Computed values

r²SCAN predicts that the Mo_Si + Si_Mo antisite pair in beta-moly disilicide (charge: 0) has an energy required to interchange two atoms on nearby lattice sites of 5.27 eV.

r²SCAN predicts that the Sc_Zr + Zr_Sc antisite pair in Zr4ScSe8 (R-3m, #166) (charge: 0) has an energy required to interchange two atoms on nearby lattice sites of -0.15 eV.

r²SCAN predicts that the Co_Zn + Zn_Co antisite pair in ZnCo3C (Pm-3m, #221) (charge: 0) has an energy required to interchange two atoms on nearby lattice sites of 1.56 eV.

r²SCAN predicts that Fe and Ni on each other's sites in FeNiP (P-62m) (charge: 0) has an energy required to interchange two atoms on nearby lattice sites of 0.18 eV.

r²SCAN gives the B_Fe + Fe_B antisite pair in Fe2YB2 (I4/mmm, #139) (charge: 0) an energy required to interchange two atoms on nearby lattice sites of 3.05 eV.

r²SCAN gives Fe and Mo on each other's sites in MoFe2B4 (Immm) (charge: 0) an energy required to interchange two atoms on nearby lattice sites of 1.43 eV.

r²SCAN predicts that Cd and Cu on each other's sites in Cu2CdGeSeS3 (Cm) (charge: 0) has an energy required to interchange two atoms on nearby lattice sites of 0.35 eV.

r²SCAN predicts that the Pd_Si + Si_Pd antisite pair in Pd3Si (Pnma, #62) (charge: 0) has an energy required to interchange two atoms on nearby lattice sites of 2.70 eV.

r²SCAN gives Ag and In on each other's sites in AgInS2 (R-3m) (charge: 0) an energy required to interchange two atoms on nearby lattice sites of 0.89 eV.

r²SCAN gives the Ba_Cu + Cu_Ba antisite pair in Cu5Ba2F14 (C2/c, #15) (charge: 0) an energy required to interchange two atoms on nearby lattice sites of 2.41 eV.

r²SCAN predicts that Pt and Se on each other's sites in Pt5Se4 (P21/c) (charge: 0) has an energy required to interchange two atoms on nearby lattice sites of 2.16 eV.

r²SCAN gives Cu and Zn on each other's sites in CuZn2InSe4 (I-42m) (charge: 0) an energy required to interchange two atoms on nearby lattice sites of 0.21 eV.

r²SCAN gives the La_Zn + Zn_La antisite pair in Zn13La (Fm-3c, #226) (charge: 0) (remark: ends as another defect, in which an exchanged atom lies far from the site that it was given) an energy required to interchange two atoms on nearby lattice sites of 2.58 eV.

r²SCAN predicts that Ge and Pd on each other's sites in HoPd2Ge2 (I4/mmm) (charge: 0) has an energy required to interchange two atoms on nearby lattice sites of 1.59 eV.

r²SCAN gives the S_Ti + Ti_S antisite pair in titanium(II) sulfide (P-6m2, #187) (charge: 0) (remark: ends as another defect, in which an exchanged atom lies far from the site that it was given) an energy required to interchange two atoms on nearby lattice sites of 10.72 eV.

r²SCAN predicts that the Ni_Sn + Sn_Ni antisite pair in SnNi5La (P63/mmc, #194) (charge: 0) has an energy required to interchange two atoms on nearby lattice sites of 1.22 eV.

r²SCAN gives the Cu_O + O_Cu antisite pair in copper(II) oxide (P42/mmc, #131) (charge: 0) (remark: ends as another defect, in which an exchanged atom lies far from the site that it was given) an energy required to interchange two atoms on nearby lattice sites of 7.19 eV.

r2SCAN+U gives the Cr_Mn + Mn_Cr antisite pair in CrMnF5 (C2/c, #15) (charge: 0) an energy required to interchange two atoms on nearby lattice sites of 1.21 eV.

r²SCAN predicts that the Pd_Y + Y_Pd antisite pair in Pd3YS4 (Pm-3n, #223) (charge: 0) (remark: ends as another defect, in which an exchanged atom lies far from the site that it was given) has an energy required to interchange two atoms on nearby lattice sites of 2.47 eV.

r²SCAN gives the Ba_Ti + Ti_Ba antisite pair in orthorhombic barium titanium oxide (charge: 0) (remark: ends as another defect, in which an exchanged atom lies far from the site that it was given) an energy required to interchange two atoms on nearby lattice sites of 5.69 eV.

r²SCAN gives Pd and Se on each other's sites in PdSe (P42/m) (charge: 0) (remark: ends as another defect, in which an exchanged atom lies far from the site that it was given) an energy required to interchange two atoms on nearby lattice sites of 2.77 eV.

r2SCAN+rVV10 gives Cu and Zn on each other's sites in CuZn2GaTe4 (I-42m) (charge: 0) an energy required to interchange two atoms on nearby lattice sites of 0.20 eV.

r²SCAN predicts that C and N on each other's sites in CdCN2 (R-3m) (charge: 0) has an energy required to interchange two atoms on nearby lattice sites of 2.58 eV.

r²SCAN gives the Ca_Ni + Ni_Ca antisite pair in Ni2CaP2 (I4/mmm, #139) (charge: 0) an energy required to interchange two atoms on nearby lattice sites of 5.34 eV.

r²SCAN gives the Si_Y + Y_Si antisite pair in Y4SiSe3 (I4/mmm, #139) (charge: 0) an energy required to interchange two atoms on nearby lattice sites of 9.73 eV.

r²SCAN gives the B_Ni + Ni_B antisite pair in Ni13Y3B2 (P6/mmm, #191) (charge: 0) an energy required to interchange two atoms on nearby lattice sites of 1.79 eV.

r²SCAN gives the C_Si + Si_C antisite pair in carborundum (P63mc, #186) (charge: 0) an energy required to interchange two atoms on nearby lattice sites of 6.02 eV.

r²SCAN gives the Cu_Ni + Ni_Cu antisite pair in NiCu4Si2S7 (P1, #1) (charge: 0) an energy required to interchange two atoms on nearby lattice sites of 0.16 eV.

r2SCAN+rVV10 predicts that the Cu_In + In_Cu antisite pair in In2CuPSe2 (I-4m2, #119) (charge: 0) has an energy required to interchange two atoms on nearby lattice sites of 0.37 eV.

r²SCAN predicts that the Pd_Sr + Sr_Pd antisite pair in Pd5Sr (P6/mmm, #191) (charge: 0) has an energy required to interchange two atoms on nearby lattice sites of 3.31 eV.

r²SCAN gives the Li_Ta + Ta_Li antisite pair in beta-trilithium tantalate (charge: 0) an energy required to interchange two atoms on nearby lattice sites of 1.70 eV.

r²SCAN gives the Ga_In + In_Ga antisite pair in GaInN2 (I-42d, #122) (charge: 0) an energy required to interchange two atoms on nearby lattice sites of 0.30 eV.